Simulation summary

VNb₃ [P4/mmm]
functional: HSE12
theoretical Eg: 0.0 eV

RbSrMgIn [F-43m]
functional: hybrid DFT (HSE06)
theoretical Eg: 0.0 eV

ordered CaS₀.₅Se₀.₅ [P4/mmm], ε_biax = +1.5% in the (001) plane, all other strains zero
functional: hybrid DFT (HSE06)
theoretical Eg: 3.3 eV

BaSr₂Mg [P4mm], at the lattice parameters of BaSr₂Zn
functional: MS2
theoretical Eg: 0.0 eV

ringwoodite (Mg₂SiO₄)
functional: hybrid DFT (HSE06)
theoretical Eg: 7.0 eV
experiment: Mg2SiO4 (forsterite, Pnma): band gap 8.7 eV (300 K, normal-incidence specular reflectance)

CdHg3Te4 [P-4m2]
functional: hybrid DFT (HSE06)
theoretical Eg: 0.3 eV

Sr₉PN₅ [Cm]
functional: hybrid DFT (HSE06)
theoretical Eg: 1.1 eV

Ba₂AuO₂I [R-3m]
functional: optPBE-vdW
theoretical Eg: 2.4 eV

PdAl [R-3m]
functional: TM
theoretical Eg: 0.0 eV

La₂CN₂O₂ [P-3m1]
functional: hybrid DFT (HSE06)
theoretical Eg: 5.1 eV

Sc₂GaN₃ [I4/mmm], ε_biax = +2% in the (001) plane, all other strains zero
functional: hybrid DFT (HSE06)
theoretical Eg: 1.6 eV

RuB [P6₃/mmc]
functional: HSE12s
theoretical Eg: 0.0 eV

In6GaAs3Sb4 [Cm], at 1 GPa
functional: hybrid DFT (HSE06)
theoretical Eg: 0.2 eV

Na₂CdO₂ [I4/mmm]
functional: DD-RSH-CAM
theoretical Eg: 4.0 eV

LuMo₅ [P4/mmm], uniaxially strained by +1% along [100], zero transverse strain
functional: WC
theoretical Eg: 0.0 eV

RuNi2AgAl4 [P4/mmm]
functional: hybrid DFT (HSE06)
theoretical Eg: 0.0 eV